{"compound": "Si dangling bond back-bonded to three C atoms near the interface of SiO2 on the polar faces of 4H-SiC (model 3)", "system": "0.6 Å into the 4H-SiC from interface 1, the Si face, (0001), of 4H-SiC against SiO2, total charge +1, reaction: Si-H + H in a bond of the channel → bare Si + H2", "method": "r2SCAN", "remark": "one path at one site in one model; only H's modes are counted; the same calculation in HSE06 missed its lab check", "change in forward barrier height due to zero-point energy, for hydrogen [eV]": -0.103, "zero-point energy contribution to the forward reaction barrier for deuterium [eV]": -0.073, "change in reverse barrier height due to zero-point energy, H case [eV]": 0.019, "ZPE correction to the reverse activation energy (D) [eV]": 0.014, "zero-point energy correction to the reaction energy, with hydrogen [eV]": -0.122, "difference in zero-point energy between products and reactants, with deuterium [eV]": -0.086}
{"compound": "O vacancy near the interface of HfO2 on SiO2 on Si(001)", "system": "2.6 Å into the amorphous SiO2 from interface 1, the upper (001) face of Si against SiO2, total charge 0, reaction: among the atoms of Si-Si + HF, a step that breaks F-H and forms Hf-O, O-Hf, Si-H and Si-F", "method": "r2SCAN", "remark": "one path at one site in one model; a more direct path may be much lower; the reactants have a lower arrangement; only H's modes are counted; not checked against measurements", "change in forward barrier height due to zero-point energy, for hydrogen [eV]": -0.150, "zero-point energy contribution to the forward reaction barrier for deuterium [eV]": -0.106, "change in reverse barrier height due to zero-point energy, H case [eV]": -0.123, "ZPE correction to the reverse activation energy (D) [eV]": -0.087, "zero-point energy correction to the reaction energy, with hydrogen [eV]": -0.028, "difference in zero-point energy between products and reactants, with deuterium [eV]": -0.020}
{"compound": "near-interfacial V_O in an amorphous SiO2/InGaZnO4 bilayer, both layers amorphous", "system": "0.8 Å into the amorphous InGaZnO4 from interface 1, total charge +1, reaction: H in the O vacancy → the vacancy + H on a nearby anion", "method": "r2SCAN", "remark": "one path at one site in one model; only H's modes are counted; not checked against measurements", "change in forward barrier height due to zero-point energy, for hydrogen [eV]": -0.094, "zero-point energy contribution to the forward reaction barrier for deuterium [eV]": -0.067, "change in reverse barrier height due to zero-point energy, H case [eV]": -0.141, "ZPE correction to the reverse activation energy (D) [eV]": -0.100, "zero-point energy correction to the reaction energy, with hydrogen [eV]": 0.046, "difference in zero-point energy between products and reactants, with deuterium [eV]": 0.033}
{"compound": "a Si dangling bond (backed by two Si and one O) near the interface of SiO2 on Si0.75Ge0.25(001) strained to Si", "system": "0.7 Å into the Si0.75Ge0.25 from interface 2, total charge 0, reaction: Si• + HF → Si-F + H", "method": "r2SCAN", "remark": "one path at one site in one model; the released atom ends up bonded, not free; only H's modes are counted, with one too many at the saddle; not checked against measurements", "change in forward barrier height due to zero-point energy, for hydrogen [eV]": -0.157, "zero-point energy contribution to the forward reaction barrier for deuterium [eV]": -0.111, "change in reverse barrier height due to zero-point energy, H case [eV]": -0.044, "ZPE correction to the reverse activation energy (D) [eV]": -0.031, "zero-point energy correction to the reaction energy, with hydrogen [eV]": -0.113, "difference in zero-point energy between products and reactants, with deuterium [eV]": -0.080}
{"compound": "a regular O atom near the interface of amorphous Al2O3 on amorphous InGaZnO4", "system": "2.4 Å into the amorphous InGaZnO4 from interface 1, total charge +1, reaction: O-H → H on another O, sought towards the channel's middle", "method": "r2SCAN", "remark": "one path at one site in one model; may include a change elsewhere in the stack; an end point may not be fully relaxed; the products have a lower arrangement; only H's modes are counted, with one too many at the saddle; not checked against measurements", "change in forward barrier height due to zero-point energy, for hydrogen [eV]": -0.004, "zero-point energy contribution to the forward reaction barrier for deuterium [eV]": -0.003, "change in reverse barrier height due to zero-point energy, H case [eV]": 0.013, "ZPE correction to the reverse activation energy (D) [eV]": 0.009, "zero-point energy correction to the reaction energy, with hydrogen [eV]": -0.017, "difference in zero-point energy between products and reactants, with deuterium [eV]": -0.012}
{"compound": "near-interfacial V_O in an amorphous HfO2/In3GaZn2O8 bilayer, both layers amorphous", "system": "6.3 Å into the amorphous In3GaZn2O8 from interface 2, total charge 0, reaction: the O vacancy + H2 → 2 H on its cations", "method": "r2SCAN", "remark": "one path at one site in one model; may include a change elsewhere in the stack; only H's modes are counted; not checked against measurements", "change in forward barrier height due to zero-point energy, for hydrogen [eV]": -0.058, "zero-point energy contribution to the forward reaction barrier for deuterium [eV]": -0.041, "change in reverse barrier height due to zero-point energy, H case [eV]": -0.055, "ZPE correction to the reverse activation energy (D) [eV]": -0.039, "zero-point energy correction to the reaction energy, with hydrogen [eV]": -0.003, "difference in zero-point energy between products and reactants, with deuterium [eV]": -0.002}
{"compound": "dangling bond on a silicon atom with two nitrogen and one oxygen nearest neighbors, in the vicinity of the Si4O5N2/Si(001) interface", "system": "1.9 Å into the amorphous Si4O5N2 from interface 1, total charge 0, reaction: Si-H + H2O → Si-OH + H2", "method": "r2SCAN", "remark": "one path at one site in one model; only H's modes are counted; not checked against measurements", "change in forward barrier height due to zero-point energy, for hydrogen [eV]": -0.146, "zero-point energy contribution to the forward reaction barrier for deuterium [eV]": -0.103, "change in reverse barrier height due to zero-point energy, H case [eV]": 0.095, "ZPE correction to the reverse activation energy (D) [eV]": 0.067, "zero-point energy correction to the reaction energy, with hydrogen [eV]": -0.241, "difference in zero-point energy between products and reactants, with deuterium [eV]": -0.170}
{"compound": "near-interfacial V_O in an amorphous Al2O3/InGaZn4O7 bilayer, both layers amorphous", "system": "5.1 Å into the amorphous Al2O3 from interface 2, total charge +2, reaction: H in the O vacancy + H on a nearby anion → the vacancy + H2", "method": "r2SCAN", "remark": "one path at one site in one model; may include a change elsewhere in the stack; only H's modes are counted; not checked against measurements", "change in forward barrier height due to zero-point energy, for hydrogen [eV]": -0.134, "zero-point energy contribution to the forward reaction barrier for deuterium [eV]": -0.095, "change in reverse barrier height due to zero-point energy, H case [eV]": -0.002, "ZPE correction to the reverse activation energy (D) [eV]": -0.002, "zero-point energy correction to the reaction energy, with hydrogen [eV]": -0.132, "difference in zero-point energy between products and reactants, with deuterium [eV]": -0.093}
{"compound": "an O vacancy near the interface of GeO2 on Ge(001)", "system": "0.6 Å into the amorphous GeO2 from interface 1, total charge 0, reaction: Ge-Ge + H2 → Ge-H + H-Ge", "method": "r2SCAN", "remark": "one path at one site in one model; the bonds that change differ from those named; may include a change elsewhere in the stack; only H's modes are counted; not checked against measurements", "change in forward barrier height due to zero-point energy, for hydrogen [eV]": -0.032, "zero-point energy contribution to the forward reaction barrier for deuterium [eV]": -0.022, "change in reverse barrier height due to zero-point energy, H case [eV]": -0.079, "ZPE correction to the reverse activation energy (D) [eV]": -0.056, "zero-point energy correction to the reaction energy, with hydrogen [eV]": 0.047, "difference in zero-point energy between products and reactants, with deuterium [eV]": 0.033}
{"compound": "a Ga dangling bond (backed by three N) near the interface of SiO2 on the polar faces of GaN", "system": "0.7 Å into the GaN from interface 1, the Ga face, (0001), of GaN against SiO2, total charge 0, reaction: Ga• + H2O → Ga-OH + H", "method": "r2SCAN", "remark": "one path at one site in one model; the released atom ends up bonded, not free; may include a change elsewhere in the stack; only H's modes are counted; not checked against measurements", "change in forward barrier height due to zero-point energy, for hydrogen [eV]": -0.252, "zero-point energy contribution to the forward reaction barrier for deuterium [eV]": -0.179, "change in reverse barrier height due to zero-point energy, H case [eV]": -0.129, "ZPE correction to the reverse activation energy (D) [eV]": -0.091, "zero-point energy correction to the reaction energy, with hydrogen [eV]": -0.124, "difference in zero-point energy between products and reactants, with deuterium [eV]": -0.087}